Computed values

According to PBE, ordered W$_{0.5}$Mo$_{0.5}$ (Cmmm) has a density of states within about 0.2 eV of the Fermi level of 0.537 states/eV per atom.